According to PBEsol+D3, the (001) surface of Ag2S in P212121 (7.1 Å film) has an ionisation energy of 5.15 eV.

At the PBEsol level, substitutional Au on the Mg site (Au_Mg) (4-fold site) in β′-Mg9Si5 (1 in 18) shows a ΔE_sub of -0.26 eV.

At the r2SCAN level, the (0 0 1) surface plane of O6 Ta1 Ti2 in P4_2/mnm (13.4 Å film) shows a surface energy per unit area of 1.32 J/m².

According to r²SCAN+D3(BJ), F2 O3 Sr2 Ti1 in P4/nmm has a calculated lowest direct bandgap of 3.505 eV.